Computed values

Zr4AgZn (space group P4/mmm)
functional: MACE-MPA-0 (machine-learned potential)
elastic constant C44: 64.93 GPa
ν (Hill average): 0.350
longitudinal wave speed c_L in a polycrystal: 4.512 km s⁻¹
aggregate shear-wave velocity V_S: 2.165 km s⁻¹
Θ_D (elastic): 263.1 K

HgZn3S3Se (space group P3m1)
functional: PET-OMAD-S (machine-learned potential)
volume per atom: 21.4 Å3/atom

Sc2HfNbGe2 (space group P-4m2)
functional: MACE-MPA-0 (machine-learned potential)
VRH shear modulus G: 43.69 GPa
Hill-averaged Young's modulus: 114.3 GPa
elastic constant C11: 144.5 GPa
elastic constant C12: 120.6 GPa
elastic constant C13: 53.71 GPa
elastic constant C33: 156.6 GPa

LaGaSe2 (space group Pmn21)
functional: TASK
effective mass of electrons: 0.51 m0

CrAuSe4 (space group P2/m)
functional: rVV10+SOC
magnetization M: 0.00 μ_B/atom

BiAsOS2 (space group Ima2)
functional: GGA-PBEsol
harmonic average of the effective mass of holes over crystal directions: 0.683 m0

CdZnGe2Bi4 (space group I-4), -4.5% biaxial strain in the (001) plane
functional: MACE-MPA-0 (machine-learned potential)
E_strained − E_unstrained: 11.32 meV per atom
mean in-plane stress (negative in compression): -1.171 GPa

SnGeSi (space group P-3m1)
functional: HSE
remark: doubtful
computed E_gap: 0.27 eV

Mg4SeO3 (space group Pm-3m)
functional: HSE
computed E_gap: 4.67 eV

La2AlTe (space group Cmcm)
functional: r²SCAN
remark: without LO-TO splitting
maximum zone-center phonon frequency (no LO-TO splitting): 268 cm⁻¹

SrRuTeO6 (space group P312), at 10 GPa
functional: vdW-DF2
lowest zone-center optical phonon frequency (negative if imaginary): 115.2 cm⁻¹

IrBiS (space group P213)
functional: GGA-PBEsol
highest zone-center phonon frequency of the computed cell: 329.8 cm⁻¹